Crystal	Space group	Case	Functional	Remark	Result
NbHf₂TiC₄	P2/m	neutral Hf-site vacancy (V_Hf) (site 2 of 2), 32-atom supercell	r2SCAN	-	average outward displacement of the defect's nearest neighbors 0.080 Å; maximum host-atom displacement Δr_max 0.089 Å
Al₂Ru₃Ti	P4/mmm	neutral Ti-on-Al antisite defect (Ti_Al), 24-atom supercell	r2SCAN	-	average outward displacement of the defect's nearest neighbors 0.011 Å; maximum host-atom displacement Δr_max 0.028 Å
Al₇Ag	P4/mmm	neutral Al-site vacancy (V_Al) (site 4 of 4), 32-atom supercell	r2SCAN	-	average outward displacement of the defect's nearest neighbors -0.042 Å; maximum host-atom displacement Δr_max 0.058 Å
Ga₅Cu₆Sc₃	C2/m	neutral Ga-site vacancy (V_Ga) (5-fold site), 28-atom supercell	r2SCAN	-	average outward displacement of the defect's nearest neighbors -0.067 Å; maximum host-atom displacement Δr_max 0.273 Å
HfTaC2	R-3m	neutral Hf vacancy, 28-atom cell	r2SCAN	-	average outward displacement of the defect's nearest neighbors 0.071 Å; maximum host-atom displacement Δr_max 0.093 Å
NiMgO₃	R3̄	neutral Mg-on-Ni antisite defect (Mg_Ni), 40-atom supercell	PBEsol	-	average outward displacement of the defect's nearest neighbors 0.138 Å; maximum host-atom displacement Δr_max 0.168 Å
ordered Sn₀.₄₃₇₅Si₀.₀₆₂₅Ge₀.₅	Cm	neutral Ge-site vacancy (V_Ge) (site 8 of 8), 48-atom supercell	r2SCAN	doubtful: a label or description may not fit the structure that was computed	average outward displacement of the defect's nearest neighbors -0.512 Å
ordered Ba₀.₅Sr₀.₁₂₅Ca₀.₃₇₅	P4/mmm	neutral Sr-on-Ba antisite defect (Sr_Ba), 32-atom supercell	r2SCAN	-	average outward displacement of the defect's nearest neighbors -0.049 Å; maximum host-atom displacement Δr_max 0.054 Å
ZrNbCo4	F-43m	neutral Zr-on-Co antisite, 24-atom cell	r2SCAN	-	average outward displacement of the defect's nearest neighbors 0.089 Å; maximum host-atom displacement Δr_max 0.112 Å
Sn₃Mg₄Ca	P4/mmm	neutral Mg-site vacancy (V_Mg), 32-atom supercell	r2SCAN	-	average outward displacement of the defect's nearest neighbors -0.100 Å; maximum host-atom displacement Δr_max 0.215 Å
InGa7As8	Pm	neutral In-on-Ga antisite (site 2 of 7), 32-atom cell	r2SCAN	-	average outward displacement of the defect's nearest neighbors 0.115 Å; maximum host-atom displacement Δr_max 0.143 Å
ZnCu₄Ca₂Ge₃	P4̄m2	neutral Zn-on-Cu antisite defect (Zn_Cu) (site 2 of 3), 30-atom supercell	PBEsol	-	average outward displacement of the defect's nearest neighbors 0.070 Å; maximum host-atom displacement Δr_max 0.072 Å
ScLuY₂O₆	P6̄m2	neutral Y-site vacancy (V_Y), 30-atom supercell	r2SCAN	-	average outward displacement of the defect's nearest neighbors 1.295 Å; maximum host-atom displacement Δr_max 1.388 Å
Fe₄ScSi₂	P4₂/mnm	neutral Si-on-Fe antisite defect (Si_Fe), 28-atom supercell	PBEsol	doubtful	average outward displacement of the defect's nearest neighbors 0.022 Å; maximum host-atom displacement Δr_max 0.199 Å
BiLa₁₄Mg	P4/mmm	neutral Mg-on-La antisite defect (Mg_La) (site 5 of 5), 32-atom supercell	r2SCAN	-	average outward displacement of the defect's nearest neighbors -0.042 Å
Mo₂WS₃Se₃	P3m1	neutral Se-site vacancy (V_Se) (site 2 of 3), 36-atom supercell	r2SCAN+D3(BJ)	-	average outward displacement of the defect's nearest neighbors -0.051 Å; maximum host-atom displacement Δr_max 0.061 Å